DFT results

Task: estimate the HISS result for Zr on Hf's site next to Zr on Hf's site in monoclinic HfO2 (P21/c) (net spin 0 μB at charge 0 and 1 μB at charge -1) (remark: such values missed their lab check).
Answer: lattice relaxation energy in charge state 0, starting from the relaxed structure of charge state -1 1.01 eV, Huang–Rhys factor in charge state 0, starting from the geometry of charge state -1 22, accepting-mode phonon energy ħΩ for charge state 0, along the 0/-1 configuration coordinate 39 meV and accepting-mode phonon energy ħΩ for charge state -1, along the 0/-1 configuration coordinate 36 meV

Q: What does harmonic transition-state theory on optB88-vdW//rev-vdW-DF2 give for the elementary step SiH₃CH₃* → SiH₂CH₃* + H* on CoSi₂(111) (Si termination) with N,N'-diisopropylacetamidinate pre-adsorbed at 1.3 per nm² (1.49 nm² cell, iPr-amd: N,N'-diisopropylacetamidinate) (remark: the same calculation in rev-vdW-DF2 missed its lab check on clean surfaces' barriers)?
A: The log₁₀ of the forward rate constant kf (s⁻¹) at 200 °C is 2.6, the log₁₀ of the forward rate constant kf (s⁻¹) at 300 °C is 4.0, the log₁₀ of the forward rate constant kf (s⁻¹) at 400 °C is 5.1, the log10 of the site-normalized backward rate constant in s⁻¹ at unit coverages, 300 °C is 1.5 and the log10(reaction probability per collision from the gas) at 300 °C, site blocking by the layer ignored is -7.5.

Task: estimate the r2SCAN on r2SCAN+rVV10 geometries result for a C atom (bonded to F and 2 C, and to Al of the surface) of intact adsorbed hexafluorobutadiene on bare, unpassivated (10-10) AlN (adsorbed at an areal density of 1.08/nm²) (remark: at best metastable, as a reacted form is lower).
Answer: initial-state Bader charge of C (no core hole) 0.16 e, QTAIM charge of C in the presence of the core hole, including the hole's charge -0.55 e and extra electrons in the adsorbate's Bader volumes with the core hole relative to the ground state (overestimate of charge transfer) 0.29

Q: What does r2SCAN+rVV10 give for the band of the bend of NH bonded to two Si (mixed with the rock of BH2 bonded to B and N; the 3rd highest in wavenumber of 3 such; one mode per cell) at the reacting site after the step N-H* + B2H6 → N-B2H5* + H2 on β-phase Si₃N₄ (0001) surface with areal densities of 6.0 NH₂/nm² and 6.0 NH/nm² (A_cell = 1.5 nm²) (remark: such values missed their lab check in r2SCAN+rVV10; the product may have lower forms)?
A: The harmonic vibrational wavenumber ν̃ is 799 cm-1.

Q: What does r2SCAN+rVV10 give for the band of the bend of CH bonded to two C and Mo (mixed with the C-C stretch of CH bonded to two C and Mo; the higher in wavenumber of 2 such; one mode per cell) at the reacting site after the step RuCp2 → Ru(C5H5)* + C5H5* on Mo(110) with no preadsorbed species (A_cell = 1.1 nm²) (remark: such values missed their lab check in r2SCAN+rVV10; the product may have lower forms)?
A: The harmonic vibrational wavenumber ν̃ is 1352 cm-1.

Task: estimate the optB88-vdW//rev-vdW-DF2 result for MoOCl₄/Si-terminated Mo₃Si(110) with an I precoverage of 5.2 nm⁻² (lateral cell area: 1.35 nm²) (remark: the same calculation in rev-vdW-DF2 missed its lab check on clean surfaces).
Answer: E_ads (negative if bound) -2.46 eV

Task: estimate the r2SCAN+rVV10 result for the etch step (*Si)2(*SiH)SiH + Br(g) → (*Si)2(*SiH)Si• + HBr(g) (Br• taking H) on dimerized Si(100)-(2×1) with one terminal Si-H bond per dimer atom (1.18 nm² slab model).
Answer: post-reaction outward dipole of the simulation cell minus that of the pre-reaction surface (any gas-phase product excluded) -0.01 e Å

Task: estimate the LAK on r2SCAN geometries result for a Ga atom (with a share of the trapped electrons; neighbours O at 1.82, 1.84 and 1.95 Å; nearest metal In at 2.60 Å; 1.47 Å from the defect) at an O vacancy with one H 3.2 Å away (charge -1; as H on metal; the missing O was bonded to 2 In, 1 Ga and 1 Zn; the metals nearest to the vacant site are Ga at 1.5 Å, In at 1.9 Å, In at 2.1 Å, Ga at 3.7 Å and In at 3.8 Å) in amorphous multicomponent oxide with In, Ga and Zn cations in a mole ratio of 4:1:1 (remark: such values missed their lab check; a learned potential made the glass; it may ionize in a larger cell; metals trap two of the electrons, and in HSE06 such forms are almost never as stable as charge +1; includes a lasting rearrangement of the glass; the sign means little, as η is near 1).
Answer: ⁷¹Ga quadrupolar coupling constant C_Q 20.5 MHz and EFG asymmetry parameter η 0.88

Q: What does harmonic transition-state theory on RPBE//rev-vdW-DF2 give for the decomposition of surface-bound SiH₃Cl to surface-bound SiH₃ and Cl on Si-terminated MnP-type RhSi(011) (b < a < c) bearing a F precoverage of 10.1 per nm² (lateral cell area: 1.58 nm²) (remark: the layer has a lower arrangement that the search missed; the barrier may be too high, as the path starts above the reactants' lowest state; the surface itself rearranges; counts from the reactant's rearranged layer; the top may be too high, as its layer is in a higher form than the reactant's; may include a further rebuilding of the surface; a lower path, on which other bonds change too, may exist; DFT didn't follow the whole path)?
A: The log10(reaction probability per collision from the gas) at 300 °C, site blocking by the layer ignored is -39.6.

Task: estimate the PBEsol + harmonic transition-state theory on rescaled r2SCAN geometries and vibrations result for interstitial O diffusion in ZrN (zirconium nitride) (Fm-3m) (p(H₂O) = p(H₂) = 1 bar, assuming a dilute solution and no compound formation) (remark: not checked against measurements).
Answer: log10 P (permeability in atoms/m/s, T = 100 °C) -40.4, log10 P (permeability in atoms/m/s, T = 400 °C) -13.2 and log10 P (permeability in atoms/m/s, T = 800 °C) -0.4

Task: estimate the HISS result for Au on Si's site in 3C-SiC (F-43m) (net spin 2 μB at charge +1 and 3 μB at charge 0) (remark: such values missed their lab check).
Answer: photoluminescence linewidth at 0 K for recombination of a conduction-band electron with the defect in charge state +1 0.34 eV and 0 K emission peak width (FWHM) for capture of a VBM hole by the 0 charge state 0.32 eV

Q: What does r2SCAN+rVV10 give for a polar o-phase (Pca21) Hf₀.₅Zr₀.₅O₂ (111) layer between two grounded Rh (111) contacts (6 cation planes thick, ordered alloy, fcc Rh strained to fit the film, abrupt single-domain model, polarization counted from cubic fluorite, with 1/2 H added for each outermost cation at its top interface) (remark: not checked against measurements)?
A: The average electron barrier of the two contacts, poled up minus poled down is -0.06 eV, the energy per unit area for upward polarization relative to downward is -0.19 J m⁻² and the top-electrode bias that makes the up and down polarization states degenerate, to first order is 0.28 V.

Task: estimate the DFT (r2SCAN) result for the recoil ejection of F from the surface of fluorinated bixbyite In₂O₃(111) with 3.4 bridging F per nm² (PKA: outermost F, 2 F-In bonds to the surface, polar angle 50° from the outward normal, random unblocked azimuth, 1.78 nm² cell, 0 K).
Answer: mean F-In bond length between it and the substrate before the kick 2.25 Å, pre-recoil Bader charge QB of the F that receives the kick -0.78 e and pre-recoil average Bader net charge of the indium atoms bonded to it 1.98 e

Task: estimate the PBEsol on r2SCAN geometries result for Ti-site Pd in amorphous Ti₃₅Al₁₅N₅₀ (mean across local environments, one per site) (remark: not checked against measurements; a learned potential made the glass; some hops end in hardly any well; sites were chosen for an easy hop of the host's atom).
Answer: barrier to jump into a neighbouring Ti vacancy 0.54 eV

Q: What does HSE06 ΔSCF on r2SCAN geometries give for the C-Sr pair (C_O–Sr_Zr) in monoclinic zirconia (P2₁/c) (charge +2, on the O site with 3 Zr at 2.05 to 2.16 Å, atom: C with 2 O at 1.31 to 1.32 Å and 2 Zr at 2.36 to 2.64 Å, part of the defect) (remark: such values missed their lab check)?
A: The C 1s XPS chemical shift vs. interstitial C (q = +4) is -3.82 eV.

Q: What does r2SCAN on HSE06 geometries give for P on Si's site next to Y on Hf's site in HfSiO4 (I41/amd) (charge -1, spin 1/2, about C1 symmetry, nucleus: O with 1 P at 1.61 Å and 2 Hf at 2.19 to 2.30 Å, 1.61 Å from the atom with the most spin) (remark: this charge is never the stable one; in a test radical the isotropic part was over 25% off the all-electron value)?
A: The isotropic part of the ¹⁷O hyperfine tensor is -31.8 MHz and the ¹⁷O dipolar hyperfine coupling T (A∥ = a_iso + 2T) is -5.41 MHz.